| Crystal | Symmetry | System | Functional | Remark | Formation enthalpy [eV per atom] | measured |
|---|---|---|---|---|---|---|
| In2CO | P3m1 | - | SevenNet-l3i5 (machine-learned potential) | - | -0.19 | - |
| Li6Se2ClI | P4/mmm | - | r2SCAN | doubtful: it includes the strain energy of another functional's geometry | -1.41 | - |
| ordered NbSe1.5Te0.5 | P-3m1 | ordered, space group P-3m1, 5% unlike pairs | PBE | doubtful: it includes the strain energy of another functional's geometry | -0.70 | - |
| Sn3SSeTe | P3m1 | - | PBEsol | - | -0.39 | - |
| Al2Ir | Fm-3m | - | PET-OMat-S (machine-learned potential) | - | -0.71 | - |
| HfBaO2 | R3m | - | PBEsol | doubtful: it includes the strain energy of another functional's geometry | -2.29 | - |
| W2Mo2S7Se | Pm | - | LDA | doubtful: it includes the strain energy of another functional's geometry | -1.02 | - |
| CrWTaC | P-6m2 | - | LDA | - | 0.06 | - |
| Pb2AlTaO6 | P4/mmm | - | SevenNet-l3i5 (machine-learned potential) | - | -2.20 | - |
| MoTiSi2 | Pmm2 | - | TPSS | doubtful: it includes the strain energy of another functional's geometry | -0.43 | - |
| GaIn2AsN4 | I-4 | - | SevenNet-l3i5 (machine-learned potential) | - | 0.17 | - |
| Pb2GeSiO8 | C2/m | - | vdW-DF-C09 | - | -1.54 | - |
| LiCu4BiO4 | C2 | - | PBEsol | - | -0.87 | - |
| InHgCs2Br6 | P4/mmm | - | PBE+D3(BJ) | doubtful: it includes the strain energy of another functional's geometry | -1.35 | - |
| CuNd2S4 | I4/mmm | - | SevenNet-0 (machine-learned potential) | - | -1.42 | - |
| vanadium(III) metaphosphate | Cc | - | PBE+U | - | -2.66 | - |
| Al2CoRu | P4/mmm | - | PET-OMat-S (machine-learned potential) | - | -0.61 | - |
| RuZrCaPbO6 | F-43m | - | SevenNet-l3i5 (machine-learned potential) | - | -2.03 | - |
| SnSi2GeO8 | C2 | - | MACE-MPA-0+D3(BJ) (machine-learned potential) | - | -2.32 | - |
| TaCr3TlO9 | P-6c2 | - | PBE+U | - | -2.17 | - |
| TaNb2P3 | C2/m | - | PBEsol | - | -0.67 | - |
| Y3CCl5 | P-62m | - | SevenNet-l3i5 (machine-learned potential) | - | -1.19 | - |
| KLaSn2Se6 | P4/mmm | - | PBEsol | - | -0.78 | - |
| NbErC2 | R-3m | - | r2SCAN | - | -0.55 | - |
| Y2PTe2Se | P-3m1 | - | MACE-MPA-0 (machine-learned potential) | - | -0.84 | - |
| 2H-Si0.5Ge0.5 | - | - | PBEsol | - | 0.04 | - |
| Sr2SbNbTe6 | P-3m1 | - | MACE-MPA-0 (machine-learned potential) | - | -0.65 | - |
| Sn3C | P3m1 | - | LDA | - | 0.56 | - |
| Co2ThGe2 | P4/nmm | - | PBEsol | - | -0.66 | - |
| HfZrVN3 | Imm2 | - | PBEsol | - | -1.55 | - |
| H4NBr | P-43m | - | LDA | - | -0.80 | H4NBr (solid, Pm-3m): formation enthalpy -270.8 kJ/mol (298 K) |
| AgMo | Pmma | - | PET-OMAD-S (machine-learned potential) | - | 0.49 | - |